Calculations on orthorhombic InTa5 (space group Cmmm) with DFT-r2SCAN yield an elastic constant C11 of 243 GPa, an elastic constant C12 of 98.9 GPa, an elastic constant C13 of 168 GPa, an elastic constant C22 of 297 GPa, an elastic constant C23 of 163 GPa and an elastic constant C33 of 245 GPa.